Compound & System & Method & Remark & d(O–Ga) [angstrom] & d(O–Zn) [angstrom] & d(O–In) [angstrom] & O(surface)-Ti(adsorbate) bond distance [angstrom] \\
\hline
bare amorphous InGaZnO4 & surface O atom (bonded to Ga, Zn and In, and to Ti of the adsorbate; 1.7 Å below the adsorbate-free surface's top heavy atom) beside intact adsorbed TiCl4, coverage 0.86 per nm² & r2SCAN+rVV10 & one small patch, and a learned potential made the glass & 1.93 & 2.01 & 2.39 & 2.12 \\